DFT (PBEsol) run on Tl₆AsPO₈ (P3, trigonal) finished: bulk modulus = 10 GPa
DFT (PBEsol) run on VCrIr3Fe3 (P-6m2) (remark: doubtful) finished: bulk modulus = 269 GPa
HSE06+D3(BJ) run on CaThI₆ (C2/m, monoclinic) finished: bulk modulus = 17 GPa
SevenNet-l3i5 (machine-learned potential) run on ordered ZnS₀.₈Se₀.₂ (R3m, rhombohedral) finished: bulk modulus = 68 GPa
PET-MAD-S 1.6 (machine-learned potential) run on ordered Hg₀.₈Cd₀.₂S (R3m, rhombohedral) finished: bulk modulus = 55 GPa
r2SCAN+rVV10 run on TiMo₃S₅Se₃ (P3m1, trigonal) finished: bulk modulus = 48 GPa
DFT (PBEsol) run on Ta₂MoCu₆Al₃ (Cmmm, orthorhombic) finished: bulk modulus = 173 GPa
DFT (PBEsol) run on ZrCo₂P₂ (P3̄m1, trigonal) finished: bulk modulus = 192 GPa
PET-OMAD-S (machine-learned potential) run on Ag2CdSnSeS3 (Pm) finished: bulk modulus = 52 GPa
rVV10 run on Zr₃S₂SeTe₃ (R3, rhombohedral) finished: bulk modulus = 32 GPa
SevenNet-0+D3(BJ) (machine-learned potential) run on CaPdO3 (Cmcm) finished: bulk modulus = 148 GPa
DFT (PBEsol) run on Mg₃Ni₄Pd₂Sb₃ (Imm2, orthorhombic) finished: bulk modulus = 120 GPa
MACE-MPA-0 (machine-learned potential) run on LaPtAsO₆ (P312, trigonal) finished: bulk modulus = 144 GPa
PET-OMat-S (machine-learned potential) run on CdSnAsSb (R3m, rhombohedral) finished: bulk modulus = 37 GPa
HSE06 hybrid DFT run on Ir2CdAl (P4/mmm) finished: bulk modulus = 206 GPa
SevenNet-0 (machine-learned potential) run on LiLa₂CuO₂S₂ (P4̄m2, tetragonal) finished: bulk modulus = 75 GPa
DFT (PBEsol) run on Ti₂PtPd (Cmmm, orthorhombic) finished: bulk modulus = 198 GPa
PET-OMat-S (machine-learned potential) run on YNi₂GeP (I4mm, tetragonal) finished: bulk modulus = 127 GPa
PET-OMat-S (machine-learned potential) run on ordered In₀.₈Ga₀.₂P (I4̄, tetragonal) finished: bulk modulus = 61 GPa
DFT (PBEsol) run on LaAuOS (Cmme, orthorhombic) finished: bulk modulus = 86 GPa
PET-MAD-S 1.6 (machine-learned potential) run on ordered Cs₀.₅Rb₀.₅AuBrF₂ (Cm, monoclinic) finished: bulk modulus = 13 GPa
DFT (PBEsol) run on Hf₄GeC₂S (P6̄m2, hexagonal) finished: bulk modulus = 174 GPa
DFT (PBEsol) run on Y₄PdZn₂Al (R3̄m, rhombohedral) finished: bulk modulus = 74 GPa
SevenNet-0 (machine-learned potential) run on La₃ScS₄ (Pm3̄m, cubic) finished: bulk modulus = 84 GPa